When cubic Mo3V [Fm-3m] is calculated with r2SCAN, the single-axis rms displacement u_rms (V, 298 K) is 0.059 angstrom and the single-axis rms displacement u_rms (Mo, 298 K) is 0.054 angstrom.
When orthorhombic AgBaLaTe3 [Cmcm] is calculated with r2SCAN+rVV10 and r2SCAN, the ν of the strongest IR band is 109 cm^-1, the intensity of the strongest infrared line is 287 km/mol, the total infrared intensity is 962 km/mol and the maximum polar LO phonon wavenumber is 163 cm^-1.
We ran r2SCAN+rVV10 on monoclinic AlIn2S6Y [C2/c] and found that its vibrational Helmholtz free energy at 50 K is 39 meV per atom, its vibrational Helmholtz free energy at 100 K is 35 meV per atom, its vibrational Helmholtz free energy at 200 K is 19 meV per atom, its vibrational Helmholtz free energy at 298 K is -8 meV per atom, its vibrational Helmholtz free energy at 600 K is -132 meV per atom and its vibrational Helmholtz free energy at 1000 K is -354 meV per atom.
We ran r2SCAN+U on monoclinic LiO4Ti2 [P2/m] (remark: In frozen waves, with the same functional and other k-points, the mode nearest to the one at 513i cm⁻¹ lies at 491i, so that frequency is doubtful; In frozen waves, with the same functional and other k-points, the mode nearest to the one at 36 cm⁻¹ lies at 74, so that frequency is doubtful) and found that its B is 129 GPa.
When tetragonal FeNb2PtSn2 [I-42d] is calculated with r2SCAN+SOC (remark: The undoped crystal's own electrons and holes change the coefficient by 10 μV/K or more up to 10¹⁸ per cm³ at 600 K and up to 10¹⁹ at 900 K, and the second set's often at heavier doping and lower temperature too. Those values, of which some even have their sign reversed, hang on the gap, and on giving electrons and holes the same relaxation time. HSE06 gives these bands a gap of 1.08 eV), the Seebeck coefficient S (undoped, DOS scattering, 600 K) is -581 μV K⁻¹ and the Seebeck coefficient S (undoped, DOS scattering, 900 K) is -388 μV K⁻¹.
We ran r2SCAN+SOC on mobile electrons in orthorhombic As2O6S [P21212] and found that its Seebeck coefficient at 600 K and a carrier concentration of 1e+18 cm⁻³ is -760 μV K⁻¹, its Seebeck coefficient at 600 K and a carrier concentration of 1e+19 cm⁻³ is -562 μV K⁻¹, its Seebeck coefficient at 600 K and a carrier concentration of 1e+20 cm⁻³ is -366 μV K⁻¹ and its Seebeck coefficient at 600 K and a carrier concentration of 1e+21 cm⁻³ is -185 μV K⁻¹.
When triclinic NiO10Te2V2 [P-1] is calculated with r2SCAN+U, the isochoric specific heat capacity (298 K) is 0.482 J/(g K).
We ran r2SCAN on monoclinic AlCu2InS2Se2 [C2] and found that its conduction-band Fröhlich electron–phonon coupling constant is 0.258, its conduction-band polaron binding energy is 8.7 meV, its polaron-renormalized electron effective mass is 0.16 m_e, its valence-band Fröhlich constant is 0.711, its polaron binding energy E_p (holes) is 24 meV and its average LO phonon energy is 34 meV.
When mobile electrons in α-INZr is calculated with HSE06+SOC, the Seebeck coefficient at 900 K and a carrier concentration of 1e+18 cm⁻³ is -569 μV K⁻¹, the Seebeck coefficient at 900 K and a carrier concentration of 1e+19 cm⁻³ is -371 μV K⁻¹ and the Seebeck coefficient at 900 K and a carrier concentration of 1e+20 cm⁻³ is -174 μV K⁻¹.
We ran r2SCAN on orthorhombic AlNOZn [Pmc21] (at 600 kelvin) and found that its intragrain lattice thermal conductivity along a for a grain size of 100 nm is 9.6 W m-1 K-1, its lattice thermal conductivity along the b axis within a single 100 nm grain is 5.0 W m-1 K-1 and its c-axis lattice thermal conductivity of a single 100 nm grain is 5.8 W m-1 K-1.
When monoclinic Bi2NiO6Zr [P21/c] is calculated with r2SCAN+U, the single-axis rms displacement u_rms (Bi, 298 K) is 0.090 angstrom, the single-axis rms displacement u_rms (Ni, 298 K) is 0.071 angstrom, the single-axis rms displacement u_rms (Zr, 298 K) is 0.074 angstrom and the single-axis rms displacement u_rms (O, 298 K) is 0.094 angstrom.
We ran HSE06+SOC on mobile electrons in monoclinic HgO7P2Pd [C2/c] and found that its Seebeck coefficient at 300 K and a carrier concentration of 1e+18 cm⁻³ is -609 μV K⁻¹, its Seebeck coefficient at 300 K and a carrier concentration of 1e+19 cm⁻³ is -412 μV K⁻¹, its Seebeck coefficient at 300 K and a carrier concentration of 1e+20 cm⁻³ is -222 μV K⁻¹ and its Seebeck coefficient at 300 K and a carrier concentration of 1e+21 cm⁻³ is -76 μV K⁻¹.
We ran r2SCAN on cubic La2O7Pt2 [Fd-3m] and found that its phonon cut-off frequency ν_max is 621 cm^-1, its highest LO phonon frequency at Γ is 614 cm^-1, its DOS-weighted average phonon frequency ω_av is 338 cm^-1, its Debye temperature from the mean phonon frequency is 648 K, its widest phononic band gap is 55 cm^-1 and its zero-point energy is 62.8 meV per atom.
When YSc3O6 [P21/m] (at 600 K) is calculated with r2SCAN, the intragrain lattice thermal conductivity along a for a grain size of 100 nm is 2.5 W m-1 K-1, the lattice thermal conductivity along the b axis within a single 100 nm grain is 4.4 W m-1 K-1 and the c-axis lattice thermal conductivity of a single 100 nm grain is 2.9 W m-1 K-1.
We ran HSE06+SOC on mobile electrons in cubic F6Rb3Sc [Fm-3m] and found that its Seebeck coefficient at 900 K and a carrier concentration of 1e+18 cm⁻³ is -553 μV K⁻¹, its Seebeck coefficient at 900 K and a carrier concentration of 1e+19 cm⁻³ is -356 μV K⁻¹ and its Seebeck coefficient at 900 K and a carrier concentration of 1e+20 cm⁻³ is -170 μV K⁻¹.
When P-phase Cu2MoS4 is calculated with r2SCAN+rVV10, the vibrational Helmholtz free energy at 50 K is 42 meV per atom, the vibrational Helmholtz free energy at 100 K is 39 meV per atom, the vibrational Helmholtz free energy at 200 K is 23 meV per atom, the vibrational Helmholtz free energy at 298 K is -2 meV per atom, the vibrational Helmholtz free energy at 600 K is -120 meV per atom and the vibrational Helmholtz free energy at 1000 K is -335 meV per atom.
We ran r2SCAN on hexagonal Au5Sr [P6/mmm] and found that its phonon cut-off frequency ν_max is 188 cm^-1, its DOS-weighted average phonon frequency ω_av is 85 cm^-1, its Debye temperature from the mean phonon frequency is 163 K, its widest phononic band gap is 0 cm^-1, its zero-point energy is 15.8 meV per atom and its isochoric specific heat capacity (298 K) is 0.137 J/(g K).
When rhombohedral Ba3CaO6Pd [R-3c] (at 300 kelvin) is calculated with r2SCAN, the third-order force as a percentage of the second-order force for classical thermal displacements is 16, the four-phonon percentage of the total scattering rate of heat-carrying phonons is 4 and the percentage of κ_lat carried by phonon coherences is 6.
We ran r2SCAN+SOC on free holes in orthorhombic MgO3Se [Pnma] and found that its (S²σ/τ)_max at T = 300 K is 12 ×10¹⁰ W/(m K² s), its (S²σ/τ)_max at T = 600 K is 25 ×10¹⁰ W/(m K² s) and its (S²σ/τ)_max at T = 900 K is 33 ×10¹⁰ W/(m K² s).
We ran HSE06+SOC on mobile electrons in cubic Ca3Pb [Pm-3m] and found that its Seebeck coefficient at 600 K and a carrier concentration of 1e+18 cm⁻³ is -39 μV K⁻¹, its Seebeck coefficient at 600 K and a carrier concentration of 1e+19 cm⁻³ is -40 μV K⁻¹, its Seebeck coefficient at 600 K and a carrier concentration of 1e+20 cm⁻³ is -53 μV K⁻¹ and its Seebeck coefficient at 600 K and a carrier concentration of 1e+21 cm⁻³ is -41 μV K⁻¹.
We ran r2SCAN+rVV10 on tetragonal Cu4HfTe4 [I-42m] (at 600 kelvin) and found that its 50% thermal conductivity accumulation frequency is 31 cm^-1 and its 90% thermal conductivity accumulation frequency is 59 cm^-1.
We ran r2SCAN+U on CaNi3(CO3)4 [R32] and found that its theoretical bandgap is 3.76 eV.
When rhombohedral Ba2C6MgN6O6 [R-3] (at 600 kelvin) is calculated with r2SCAN, the upper cut-off frequency enclosing 50% of the integrated spectral thermal conductivity κ(ω) for 100 nm grains is 74 cm^-1 and the upper cut-off frequency enclosing 90% of the integrated spectral thermal conductivity κ(ω) for 100 nm grains is 183 cm^-1.
When Ca3MgSi2O8 [P21/c] is calculated with r2SCAN, the optical dielectric constant is 3.04, the ε_ion is 12.8, the refractive index n is 1.74, the refractive index anisotropy (Δn) is 0.024, the normal-incidence reflectance below the band gap is 0.073 and the α_e is 15.8 Å³ per formula unit. In experiments on Ca3MgSi2O8 (P21/c), the refractive index is 1.712 (merwinite, at 589 nm) and the size of the birefringence is 0.01 (merwinite, at 589 nm).